| formula | symmetry | method | result |
|---|---|---|---|
| Fe$_2$Ni$_6$Cu | #12 | r2SCAN | mean Bader basin volume (Fe) 10.3 Å³; mean Bader basin volume (Ni) 11.1 Å³; mean Bader basin volume (Cu) 11.0 Å³ |
| La$_2$RhIr$_3$Si$_4$ | #115 | r2SCAN | interband ε2 (0.5 eV) 37; interband ε2 (0.75 eV) 32; interband ε2 (1 eV) 45; interband ε2 (1.25 eV) 33; interband ε2 (1.5 eV) 28; interband ε2 (2 eV) 15 |
| Mo$_4$AlGeC$_2$ | #187 | r2SCAN | mean Bader charge (Mo) 0.70 e; mean Bader charge (Al) 0.59 e; mean Bader charge (Ge) -0.46 e; mean Bader charge (C) -1.46 e |
| Fr$_2$Ga$_2$Sb$_2$O$_7$ | #164 | r2SCAN | nearest neighbours (Ga–O) 1.78 Å; nearest neighbours (Sb–O) 1.96 Å; nearest neighbours (Fr–O) 3.18 Å |
| Ba$_4$OSe$_2$S | #74 | r2SCAN+rVV10 | elastic constant (C44) 19.5 GPa; elastic constant (C55) 20.2 GPa; elastic constant (C66) 26.6 GPa |
| CoAl2 | P4/mmm | r2SCAN | mean Bader charge (Co) -3.32 e; mean Bader charge (Al) 1.66 e |
| Ni3Pd | Pmm2 | r2SCAN | volume 11.9 Å³/atom |
| Ti$_2$MnIr$_2$AuGa$_2$ | #25 | r2SCAN | largest spin moment within a sphere 3.15 μB |
| C$_{13}$H$_{14}$Cl$_2$CoN$_2$ | #44 | r2SCAN+rVV10 shifted to the HSE06 gap | onset of direct absorption at 1 per μm 3.78 eV; calculated onset above band gap 0.20 eV; onset of direct absorption at 10 per μm 4.37 eV; direct absorption at 589 nm 0.00 per μm; efficiency of an ideal solar cell 0.5 μm thick by direct absorption 0.3 % |
| FrZn$_2$HP$_2$O$_8$ | #64 | r2SCAN | nearest neighbours (H–O) 1.20 Å; nearest neighbours (P–O) 1.53 Å; nearest neighbours (Zn–O) 1.93 Å; nearest neighbours (Fr–O) 3.20 Å |
| VO | #59 | HSE06 | sizes of the largest moments within atomic spheres (V) 2.17 μB |
| SrMgIrZn$_2$ | #123 | r2SCAN | unscreened plasma energy of free electrons 4.72 eV; least unscreened plasma energy over polarisations 4.59 eV; lowest plasmon 12.07 eV; sunlight absorbed by an opaque piece 56 %; daylight through a 10 nm film 47 %; width of hyperbolic range 0.00 eV |
| C$_{12}$H$_9$BrCl$_3$NO | #2 | r2SCAN+rVV10 | volume 12.4 Å³/atom |
| Hf$_3$Nb$_2$In$_3$ | #71 | r2SCAN | states at the Fermi level per eV per atom of its element (Hf 5d) 0.95; states at the Fermi level per eV per atom of its element (Nb 4d) 0.99; states at the Fermi level per eV per atom of its element (In 5s) 0.021; states at the Fermi level per eV per atom of its element (In 5p) 0.14 |
| RbMnAuTe$_2$ | #67 | r2SCAN+rVV10 | formation energy -0.69 eV/atom |
| SrMgAg$_2$Au$_4$ | #166 | r2SCAN | colour CIELAB (L*) 89; colour CIELAB (a*) -2; colour CIELAB (b*) 8; colour CIELAB (C*) 9 |
| V$_2$Cr$_2$Mn | #63 | r2SCAN | resistivity times mean free path along worst axis 53.7 ×10⁻¹⁶ Ω m² |
| FrGdZnTe$_3$ | #63 | r2SCAN+rVV10 | sizes of spin moments (with spin-orbit coupling, Gd) 6.99 μB |
| NaLiTlBr3 | P21/m | r2SCAN+rVV10 | volume 29.0 Å³/atom |
| RbSr$_2$PuBr$_8$ | #10 | r2SCAN+rVV10 | energy above hull 85 meV/atom; cohesive energy 3.82 eV/atom; density 4.18 g/cm³; formation energy with spin-orbit coupling -2.116 eV/atom |
| Sc$_6$Ge$_2$PTe$_3$ | #12 | r2SCAN | permittivity at 633 nm (ε1) 5.6; permittivity at 633 nm (ε2) 15 |
| MgRhAsO$_6$ | #163 | r2SCAN | mean spins with what they induce (Rh) 2 μB |
| Pd$_4$AlGe | #26 | r2SCAN | mean Bader charge (Pd) -0.59 e; mean Bader charge (Al) 1.90 e; mean Bader charge (Ge) 0.47 e |
| Ti4NiPd | P4/mmm | r2SCAN | interband ε2 (3 eV) 13; interband ε2 (5 eV) 10 |
| RbEu$_4$F$_{10}$ | #139 | r2SCAN | states at the Fermi level 1.08 per eV per atom |
| RbKCl6 | P2/m | r2SCAN+rVV10 | nearest neighbours (Cl–Cl) 2.29 Å; nearest neighbours (K–Cl) 3.23 Å; nearest neighbours (Rb–Cl) 3.24 Å |
| RuPd$_2$Pt | #99 | r2SCAN | interband ε2 (0.5 eV) 211; interband ε2 (0.75 eV) 128; interband ε2 (1 eV) 89; interband ε2 (1.25 eV) 62; interband ε2 (1.5 eV) 41; interband ε2 (2 eV) 26 |
| Rh$_2$Au$_3$Zn$_4$ | #164 | r2SCAN | absorption of a small sphere in water (400 to 700 nm) 22 μm²/μm³; absorption of a small sphere in water (700 to 1350 nm) 5.1 μm²/μm³ |
| La$_3$Ag$_4$P$_4$O$_2$ | #139 | r2SCAN | permittivity at 633 nm (ε1) 11; permittivity at 633 nm (ε2) 8.3 |
| Sr$_2$Au$_{15}$Sn$_2$ | #166 | r2SCAN | field gradient Vzz (Sr) 3.76 ×10²¹ V/m²; field gradient's asymmetry (Sr) 0.00; quadrupole coupling size (Sr) 27.7 MHz; highest NQR line (Sr) 4.62 MHz; field gradient Vzz (Sn) -20.3 ×10²¹ V/m²; field gradient's asymmetry (Sn) 0.00 |
| C$_{11}$H$_9$NO$_4$ | #2 | r2SCAN+rVV10 | energy above hull 176 meV/atom; cohesive energy 5.25 eV/atom; density 1.59 g/cm³ |
| HfCrGe | #139 | r2SCAN | states at the Fermi level per eV per atom of its element (Hf 5d) 0.45; states at the Fermi level per eV per atom of its element (Cr 3d) 0.46; states at the Fermi level per eV per atom of its element (Ge 4s) 0.020; states at the Fermi level per eV per atom of its element (Ge 4p) 0.11 |